Within RPA@PBEsol, orthorhombic Co1 Fe1 Ni1 Ru1 in Fmmm, orthorhombic (remark: doubtful: it includes the strain energy of another functional's geometry) is found to have a ΔH_mix relative to Ru2CoNi (Pmmm) and Fe2CoNi (Pmmm) of 12.86 meV/atom.